First-principles data

Within B3LYP-D4/C-PCM with no outer waters, the monocation [Cu(H3SiO4)(H2O)5]⁺ in water solution (octahedral, doublet, ligand bound by 1 O, protonated at O ×3; ligand, in any protonation state: silicate) is found to have a O-H bond length of the most positive H of 0.972 Å, a zero-point energy of 446.7 kJ/mol and a coordination number of Cu of 6.

Within B3LYP-D4/C-PCM with no outer waters, aqueous [VOCl(OH)(H2O)2] (distorted trigonal bipyramidal, doublet) is found to have a O-H bond length of the most positive H of 0.973 Å, a zero-point energy of 177.6 kJ/mol and a coordination number of V of 5.

the neutral complex [WF6(H2O)] in water (capped trigonal prismatic, singlet) was studied in B3LYP-D4/C-PCM with no outer waters, where its O-H bond length of the most positive H equals 0.975 Å, its zero-point energy equals 104.9 kJ/mol and its coordination number of W equals 7.

Within B3LYP-D4/C-PCM with no outer waters, water-solvated C2H7NO (singlet, protonated at alcohol O; ligand, in any protonation state: ethanolamine) is found to have a O-H bond length of the most positive H of 0.970 Å and a zero-point energy of 255.5 kJ/mol.

Within B3LYP-D4/C-PCM with no outer waters, the monocation [Fe(C6H4N3)(H2O)5]⁺ in water solution (octahedral, quintet, ligand bound by 1 ring N; ligand, in any protonation state: benzotriazole) is found to have a O-H bond length of the most positive H of 0.971 Å, a zero-point energy of 571.8 kJ/mol and a coordination number of Fe of 6.

the neutral complex [VO(O2)(OH)(H2O)3] in water (distorted pentagonal bipyramidal, singlet, ligand bound by 2 O; ligand, in any protonation state: peroxide) was studied in B3LYP-D4/C-PCM with no outer waters, where its O-H bond length of the most positive H equals 0.972 Å, its zero-point energy equals 255.1 kJ/mol and its coordination number of V equals 7.

Within B3LYP-D4/C-PCM with no outer waters, [Ca(NH3)(H2O)7]2+ (solvent: water) (square antiprismatic, singlet) is found to have a O-H bond length of the most positive H of 0.969 Å, a zero-point energy of 529.3 kJ/mol and a coordination number of Ca of 8.

NH3OH⁺(aq) (singlet, protonated at O on N and amine N; ligand, in any protonation state: hydroxylamine) was studied in B3LYP-D4/C-PCM with no outer waters, where its O-H bond length of the most positive H equals 0.978 Å and its zero-point energy equals 142.6 kJ/mol.

Within B3LYP-D4/C-PCM with no outer waters, Ti(C4H3O6)(OH)2(H2O)⁻ (aq) (distorted octahedral, singlet, ligand bound by 1 alcohol O and 2 carboxyl O, protonated at alcohol O; ligand, in any protonation state: L-tartrate) is found to have a O-H bond length of the most positive H of 0.971 Å, a zero-point energy of 341.7 kJ/mol and a coordination number of Ti of 6.

aqueous [Ru(C2H8N2)2(H2O)2]³⁺ (octahedral, doublet, ligand bound by 4 amine N; ligand, in any protonation state: ethylenediamine) was studied in B3LYP-D4/C-PCM with no outer waters, where its O-H bond length of the most positive H equals 0.972 Å, its zero-point energy equals 750.7 kJ/mol and its coordination number of Ru equals 6.

Within B3LYP-D4/C-PCM with no outer waters, the monocation [CdF(H2O)5]⁺ in water solution (octahedral, S = 0) is found to have a O-H bond length of the most positive H of 0.971 Å, a zero-point energy of 315.7 kJ/mol and a coordination number of Cd of 6.

Within B3LYP-D4/C-PCM with no outer waters, [Sn(C3H4N2)(H2O)3]2+ (solvent: water) (distorted seesaw, singlet, ligand bound by 1 ring N, protonated at ring N; ligand, in any protonation state: pyrazole) is found to have a O-H bond length of the most positive H of 0.974 Å, a zero-point energy of 382.9 kJ/mol and a coordination number of Sn of 4.

Within B3LYP-D4/C-PCM with no outer waters, the monocation [In(C3H5NO2S)(H2O)4]⁺ in water solution (distorted octahedral, singlet, ligand bound by 1 amine N and 1 thiol S; ligand, in any protonation state: L-cysteinate) is found to have a O-H bond length of the most positive H of 0.973 Å, a zero-point energy of 494.3 kJ/mol and a coordination number of In of 6.

InCl3(OH)(H2O)2⁻ (aq) (distorted octahedral, S = 0) was studied in B3LYP-D4/C-PCM with no outer waters, where its O-H bond length of the most positive H equals 0.972 Å, its zero-point energy equals 164.8 kJ/mol and its coordination number of In equals 6.

Within B3LYP-D4/C-PCM with no outer waters, aqueous [Hf(H2PO2)(OH)3(H2O)2] (distorted octahedral, singlet, ligand bound by 1 O; ligand, in any protonation state: hypophosphite) is found to have a O-H bond length of the most positive H of 0.971 Å, a zero-point energy of 296.1 kJ/mol and a coordination number of Hf of 6.

the [Ru(NH3)2(H2O)4]3+ cation in aqueous media (geometry: octahedral, multiplicity: 2) was studied in B3LYP-D4/C-PCM with no outer waters, where its O-H bond length of the most positive H equals 0.974 Å, its zero-point energy equals 479.2 kJ/mol and its coordination number of Ru equals 6.

Within B3LYP-D4/C-PCM with no outer waters, VF5(OH)⁻ (aq) (octahedral, S = 0) is found to have a O-H bond length of the most positive H of 0.975 Å, a zero-point energy of 61.6 kJ/mol and a coordination number of V of 6.

the neutral complex [Ta(O2)(OH)3(H2O)2] in water (distorted pentagonal bipyramidal, singlet, ligand bound by 2 O; ligand, in any protonation state: peroxide) was studied in B3LYP-D4/C-PCM with no outer waters, where its O-H bond length of the most positive H equals 0.972 Å, its zero-point energy equals 247.2 kJ/mol and its coordination number of Ta equals 7.

Within B3LYP-D4/C-PCM with no outer waters, [W(OH)2(H2O)4]2+ (solvent: water) (octahedral, spin multiplicity 3) is found to have a O-H bond length of the most positive H of 0.974 Å, a zero-point energy of 331.8 kJ/mol and a coordination number of W of 6.

Within B3LYP-D4/C-PCM with no outer waters, the neutral complex [Cu(H3SiO4)(H2O)] in water (linear, singlet, ligand bound by 1 O, protonated at O ×3; ligand, in any protonation state: silicate) is found to have a O-H bond length of the most positive H of 0.973 Å, a zero-point energy of 186.8 kJ/mol and a coordination number of Cu of 2.

the monocation [Ru(C4H4O5)(H2O)4]⁺ in water solution (octahedral, doublet, ligand bound by 1 alcohol O and 1 carboxyl O, protonated at carboxyl O; ligand, in any protonation state: L-malate) was studied in B3LYP-D4/C-PCM with no outer waters, where its O-H bond length of the most positive H equals 0.973 Å, its zero-point energy equals 500.7 kJ/mol and its coordination number of Ru equals 6.

the aqueous [Pt(OH)4]²⁻ ion (singlet with a square-planar ligand arrangement) was studied in B3LYP-D4/C-PCM with no outer waters, where its O-H bond length of the most positive H equals 0.968 Å, its zero-point energy equals 131.6 kJ/mol, its harmonic wavenumber of the symmetric stretch of the bonds to Pt equals 516 cm-1 and its coordination number of Pt equals 4.

aqueous [Ru(S2O3)(H2O)5]⁺ (octahedral, doublet, ligand bound by 1 S; ligand, in any protonation state: thiosulfate) was studied in B3LYP-D4/C-PCM with no outer waters, where its O-H bond length of the most positive H equals 0.974 Å, its zero-point energy equals 378.8 kJ/mol and its coordination number of Ru equals 6.

Within B3LYP-D4/C-PCM with no outer waters, the neutral complex [Cd(OH)2(H2O)3] in water (distorted square-based pyramidal, singlet spin state) is found to have a O-H bond length of the most positive H of 0.971 Å, a zero-point energy of 245.7 kJ/mol and a coordination number of Cd of 5.

Within B3LYP-D4/C-PCM with no outer waters, the aqueous [TiF5(OH)]²⁻ ion (octahedral, S = 0) is found to have a O-H bond length of the most positive H of 0.969 Å, a zero-point energy of 57.3 kJ/mol and a coordination number of Ti of 6.

Within B3LYP-D4/C-PCM with no outer waters, [Ga(NH3)(OH)(H2O)4]2+ (solvent: water) (octahedral, S = 0) is found to have a O-H bond length of the most positive H of 0.973 Å, a zero-point energy of 399.0 kJ/mol and a coordination number of Ga of 6.

aqueous [Zn(C5H7O2)(OH)(H2O)3] (octahedral, singlet, ligand bound by 2 carbonyl O; ligand, in any protonation state: acetylacetonate) was studied in B3LYP-D4/C-PCM with no outer waters, where its O-H bond length of the most positive H equals 0.970 Å, its zero-point energy equals 509.4 kJ/mol and its coordination number of Zn equals 6.

Within B3LYP-D4/C-PCM with no outer waters, aqueous [Fe(C2H3N3)(OH)(H2O)4]²⁺ (octahedral, sextet, ligand bound by 1 ring N, protonated at ring N; ligand, in any protonation state: 1,2,4-triazole) is found to have a O-H bond length of the most positive H of 0.972 Å, a zero-point energy of 453.9 kJ/mol and a coordination number of Fe of 6.

Within B3LYP-D4/C-PCM with no outer waters, aqueous [Ga(C6H5O7)(OH)(H2O)2]⁻ (octahedral, singlet, ligand bound by 1 alcohol O and 2 carboxyl O, protonated at carboxyl O; ligand, in any protonation state: citrate) is found to have a O-H bond length of the most positive H of 0.972 Å, a zero-point energy of 473.6 kJ/mol and a coordination number of Ga of 6.

the monocation [Ga(HO2)(OH)(H2O)4]⁺ in water solution (octahedral, singlet, ligand bound by 1 O, protonated at O; ligand, in any protonation state: peroxide) was studied in B3LYP-D4/C-PCM with no outer waters, where its O-H bond length of the most positive H equals 0.973 Å, its zero-point energy equals 339.7 kJ/mol and its coordination number of Ga equals 6.

Within B3LYP-D4/C-PCM with no outer waters, the [Ru(NH2OH)3(H2O)3]3+ cation in aqueous media (octahedral, doublet, ligand bound by 2 O on N and 1 amine N, protonated at O on N and amine N ×2; ligand, in any protonation state: hydroxylamine) is found to have a O-H bond length of the most positive H of 0.973 Å, a zero-point energy of 554.6 kJ/mol and a coordination number of Ru of 6.

Within B3LYP-D4/C-PCM with no outer waters, the monocation [Ba(H3SiO4)(H2O)7]⁺ in water solution (dodecahedral, singlet, ligand bound by 1 OH, protonated at O ×2 and coordinated O; ligand, in any protonation state: silicate) is found to have a O-H bond length of the most positive H of 0.970 Å, a zero-point energy of 551.9 kJ/mol and a coordination number of Ba of 8.